* Cu₃(TeO₃)Cl₃ (space group P1̄): HSE06 calculated minimum direct band gap 1.76 eV, calculated E_g (with SOC) 1.75 eV
* RbTlMo2O8 (space group P-3m1): HSE06 calculated minimum direct band gap 4.72 eV, calculated E_g (with SOC) 4.73 eV, calculated minimum direct band gap with spin-orbit coupling 4.73 eV
* AuAlTe₂ (space group P1̄): HSE06 calculated minimum direct band gap 1.72 eV, calculated E_g (with SOC) 1.53 eV, calculated minimum direct band gap with spin-orbit coupling 1.54 eV
* C₁₂H₂₀N₂O₂ (space group C2/c): HSE06 calculated minimum direct band gap 4.69 eV
* SrRhPuO₆ (space group P3̄1c): HSE06 calculated minimum direct band gap 1.91 eV
* K₂YbI₄ (space group I4/mmm): HSE06 calculated minimum direct band gap 3.06 eV, calculated E_g (with SOC) 2.45 eV, calculated minimum direct band gap with spin-orbit coupling 2.45 eV
* P₄O₆S₄ (space group I4̄c2): HSE06 calculated minimum direct band gap 5.19 eV, calculated E_g (with SOC) 5.19 eV
* C₂H₃N₃O₄SZn (space group P1̄): HSE06 calculated minimum direct band gap 6.48 eV, calculated E_g (with SOC) 6.48 eV
* Cs2RbAg3Bi2 (space group R-3m): HSE06 calculated minimum direct band gap 1.96 eV, calculated E_g (with SOC) 1.37 eV, calculated minimum direct band gap with spin-orbit coupling 1.67 eV
* AlSnAsO₆ (space group P3̄1c): HSE06 calculated minimum direct band gap 3.77 eV, calculated E_g (with SOC) 3.73 eV, calculated minimum direct band gap with spin-orbit coupling 3.77 eV
* Sr2PdO4 (space group Pbam): HSE06 calculated minimum direct band gap 2.41 eV, calculated E_g (with SOC) 2.16 eV
* Cs₂NaFeH₆ (space group P3̄m1): HSE06 calculated minimum direct band gap 3.32 eV